DFT results

tetragonal (P42/nmc) Hf₀.₅Zr₀.₅O₂ co-doped with 6.25 at.% Sc and 6.25 at.% P (cation basis), stress-free, Hf₁₄Zr₁₄Sc₂P₂O₆₄ SQS supercell, one configuration by HSE06 (remark: not checked against measurements; the tetragonal cell is distorted, and is tetragonal only on average; the cell is held, and may deform if free) → mean high-frequency relative permittivity 4.40